[PET-OMAD-S (machine-learned potential)] hcp Re: lowest optical phonon at the zone centre (negative if imaginary) = 113.8 cm⁻¹
[MACE-MPA-0 (machine-learned potential)] CdSnZnO3 in Pmm2: lowest optical phonon at the zone centre (negative if imaginary) = 24.48 cm⁻¹